Computed values

crystal	space group	system	functional	remark	WF [eV]
Al6Ga2Fe	-	slab model of the (10-10) surface, thickness ≈ 12 Å, indices referred to the ordered cell, Zr substituted for the outermost Al	DFT-r2SCAN	doubtful	4.0
SrNbIr	P4/nmm	(100) surface, 9.1 Å film	r2SCAN+D3(BJ)	-	3.2
CaLaSe2	I41/amd	(001) surface, 8.9 Å film	DFT-r2SCAN	doubtful	2.2
Pd2Ni6N	-	(111) film, about 8 Å thick (on the ordered crystal's own axes), with Cu for the outermost Ni	DFT-r2SCAN	doubtful	4.9
monoclinic InAg5Au4 (100) surface	C2/m, #12	film thickness 7.2 Å	r2SCAN+D3(BJ)-ATM	-	4.3
hexagonal Pt3W (0001) surface	P63/mmc, #194	film thickness 9.2 Å	DFT-PBEsol	-	5.4
tetragonal ScMg4Se5 (110) surface	I4/mmm, #139	film thickness 10.8 Å	SOGGA	-	3.0
Sc3IrO	R-3c	(10-10) surface, 7.0 Å film	SG4	-	3.0
Ti2NbAl5	I4/mmm	(100) surface, 5.9 Å film	HISS	-	4.5
Sc6NiZn5	Cmmm	(010) surface, 13.9 Å film	DFT-r2SCAN	-	3.8
trigonal Al2ScSi2 (0001) surface	P-3m1, #164	film thickness 18.5 Å	DFT-PBEsol	-	4.2
monoclinic ZnHf2Si (100) surface	P21/m, #11	film thickness 9.9 Å	BEEF-vdW	-	4.5
Pd3Au3Cu2	Immm	(100) surface, 5.9 Å film	DFT-HSE06	-	4.9
monoclinic VP4 (001) surface	C2/c, #15	film thickness 5.4 Å	DFT-HSE06	doubtful	5.3
orthorhombic Al2CuPd6 (001) surface	Fmmm, #69	film thickness 18.2 Å	r2SCAN+D3(BJ)	-	4.8
PtAu3In2	C2/m	(100) surface, 12.7 Å film	DFT-r2SCAN	-	4.5